Computed values

formula & symmetry & case & theory & remark & bulk modulus [GPa] & measured \\
\hline
orthorhombic ordered Hf$_{0.5}$Zr$_{0.5}$O$_{2}$ & Cmmm & - & SevenNet-0 (machine-learned potential) & - & 189 & - \\
YScCTe & P63mc & on the lattice of YScCSe & DFT (PBEsol) & - & 149 & - \\
monoclinic Si$_{4}$AsN$_{3}$O$_{2}$ & Cc & P1 ordering, 31% unlike pairs & DFT (PBEsol) & - & 111 & - \\
CuMoO4 & C2/c & - & rVV10 & - & 65 & CuMoO4 (γ, P-1): bulk modulus = 68 GPa (powder, third-order Birch-Murnaghan fit, B0' = 3.1, high-pressure XRD) \\
tetragonal Pd$_{5}$Au & P4/mmm & - & EAM (force field) & - & 187 & - \\
hexagonal FeCo$_{3}$ & P6$_{3}$/mmc & - & DFT (PBEsol) & - & 226 & - \\
rhombohedral Au$_{3}$NbSeTe$_{3}$ & R3m & - & r2SCAN meta-GGA & - & 32 & - \\
tetragonal Ti$_{2}$MnPt$_{2}$CuIn$_{2}$ & P-4m2 & same cell size and shape as Ti$_{2}$MnPt$_{2}$CuAl$_{2}$ & DFT (PBEsol) & - & 283 & - \\
monoclinic ordered HgTl$_{2}$Se$_{0.5}$S$_{0.5}$ & P2/m & - & MACE-MPA-0 (machine-learned potential) & doubtful: it relaxed to a cell whose proportions differ from the given one's by over 8% & 8 & - \\
orthorhombic Cu$_{3}$ClI$_{2}$ & Imm2 & - & PBEsol+D3(BJ) & - & 54 & - \\
orthorhombic ZrTi$_{2}$S & Cmcm & - & r2SCAN meta-GGA & - & 145 & - \\
rhombohedral MoGaO$_{2}$ & R-3m & - & PET-MAD-S 1.6 (machine-learned potential) & - & 161 & - \\
tetragonal HfAg$_{8}$ & I4/mmm & - & r2SCAN meta-GGA & - & 107 & - \\
orthorhombic K$_{2}$LiBi & Cmcm & - & r2SCAN meta-GGA & - & 14 & - \\
tetragonal LiCa$_{2}$AlSe$_{4}$ & I-4 & - & r2SCAN meta-GGA & - & 33 & - \\
rhombohedral CaLa$_{2}$GeO$_{6}$ & R-3 & - & MACE-MPA-0 (machine-learned potential) & - & 113 & - \\
TaMoW2Co8 & P3m1 & - & PET-OMat-S (machine-learned potential) & - & 221 & - \\
tetragonal MgGeS$_{2}$ & P4/mmm & - & DFT-LDA & - & 78 & - \\
hexagonal NbAuGa & P6$_{3}$/mmc & - & DFT (PBEsol) & - & 176 & - \\
trigonal In$_{4}$Al$_{2}$PAs$_{5}$ & P3m1 & - & GAM & - & 48 & - \\
tetragonal Ir$_{5}$Pt$_{3}$ & I-4m2 & - & MACE-MPA-0 (machine-learned potential) & - & 348 & - \\
MgMnSi & P4/nmm & - & HSE06 hybrid DFT & doubtful & 62 & - \\
hexagonal CoReAs$_{2}$ & P6$_{3}$/mmc & - & HSE06 hybrid DFT & - & 202 & - \\
orthorhombic ordered Mo$_{0.5}$W$_{0.5}$RhCo$_{2}$ & Amm2 & - & MACE-MPA-0 (machine-learned potential) & - & 267 & - \\
rhombohedral IrCu$_{5}$Al & R3m & - & PET-OMAD-S (machine-learned potential) & - & 165 & - \\
cubic Hf$_{3}$Al & Pm-3n & - & r2SCAN meta-GGA & - & 112 & - \\
LiNbO3-type ZnSnO3 & R3c & - & rigid-ion Morse (force field) & - & 180 & - \\
Mn5GaAl4 & P4/mmm & - & r2SCAN meta-GGA & doubtful: the cell is unstable against strain in DFT & 105 & - \\
hexagonal xenon & P6$_{3}$/mmc & - & DFT-LDA & - & 7 & bulk modulus = 4.3 GPa (hcp) \\
RbBrF2 & R-3m & - & SevenNet-l3i5 (machine-learned potential) & doubtful: it relaxed to a cell whose proportions differ from the given one's by over 8% & 14 & - \\
orthorhombic ordered BeS$_{0.2}$Te$_{0.8}$ & Imm2 & - & DFT (PBEsol) & - & 65 & - \\
tetragonal NbAu & P4/mmm & - & PET-OMat-S (machine-learned potential) & - & 174 & - \\